Calculations on Ca6ZnIn (I4/mmm, #139) with DFT-r2SCAN yield a mean Bader basin volume (Ca) of 29.0 Å³, a mean Bader basin volume (Zn) of 46.8 Å³ and a mean Bader basin volume (In) of 56.5 Å³.
Calculations on KCuThSeS2 (Cmcm) with r2SCAN+rVV10 yield a mean Bader basin volume (K) of 21.3 Å³, a mean Bader basin volume (Cu) of 14.2 Å³, a mean Bader basin volume (Th) of 20.8 Å³, a mean Bader basin volume (Se) of 32.8 Å³ and a mean Bader basin volume (S) of 32.9 Å³.
With r2SCAN+rVV10, we obtain for BaSr2SnN (P4/mmm, #123) a mean Bader basin volume (Ba) of 28.1 Å³, a mean Bader basin volume (Sr) of 21.2 Å³, a mean Bader basin volume (Sn) of 58.3 Å³ and a mean Bader basin volume (N) of 19.8 Å³.
Calculations on Rb2PbNb2O7 (Imm2, #44) with DFT-r2SCAN yield a mean Bader basin volume (Rb) of 24.6 Å³, a mean Bader basin volume (Pb) of 19.8 Å³, a mean Bader basin volume (Nb) of 9.3 Å³ and a mean Bader basin volume (O) of 14.1 Å³.
With r2SCAN+U, we obtain for CaNiO(AsO4) (P212121, #19) a mean Bader basin volume (Ca) of 12.0 Å³, a mean Bader basin volume (Ni) of 7.6 Å³, a mean Bader basin volume (As) of 7.4 Å³ and a mean Bader basin volume (O) of 13.4 Å³.
Calculations on C15H13NO5 (P1) with r2SCAN+rVV10 yield a mean Bader basin volume (C) of 9.6 Å³, a mean Bader basin volume (H) of 6.0 Å³, a mean Bader basin volume (O) of 15.7 Å³ and a mean Bader basin volume (N) of 7.1 Å³.
Calculations on Zr2Co3Ni (R-3m, #166) with DFT-r2SCAN yield a mean Bader basin volume (Zr) of 13.9 Å³, a mean Bader basin volume (Co) of 14.0 Å³ and a mean Bader basin volume (Ni) of 14.5 Å³.
With r2SCAN+U, we obtain for Sr2Ti2O5 (C2/m, #12) a mean Bader basin volume (Sr) of 16.5 Å³, a mean Bader basin volume (Ti) of 10.9 Å³ and a mean Bader basin volume (O) of 13.5 Å³.
Calculations on BaAuP (P213) with r2SCAN+rVV10 yield a mean Bader basin volume (Ba) of 26.8 Å³, a mean Bader basin volume (Au) of 27.1 Å³ and a mean Bader basin volume (P) of 22.6 Å³.
Calculations on YNi4CuSn2 (R-3m, #166) with DFT-r2SCAN yield a mean Bader basin volume (Y) of 15.8 Å³, a mean Bader basin volume (Ni) of 14.9 Å³, a mean Bader basin volume (Cu) of 11.5 Å³ and a mean Bader basin volume (Sn) of 18.9 Å³.
With r2SCAN+rVV10, we obtain for C8H10O8P2U (P21/c) a mean Bader basin volume (U) of 15.0 Å³, a mean Bader basin volume (H) of 5.3 Å³, a mean Bader basin volume (C) of 10.8 Å³, a mean Bader basin volume (P) of 3.5 Å³ and a mean Bader basin volume (O) of 17.6 Å³.
Calculations on C12H18Au2CuN6 (P21, #4) with r2SCAN+rVV10 yield a mean Bader basin volume (Cu) of 11.2 Å³, a mean Bader basin volume (Au) of 28.5 Å³, a mean Bader basin volume (C) of 9.4 Å³, a mean Bader basin volume (N) of 16.9 Å³ and a mean Bader basin volume (H) of 6.2 Å³.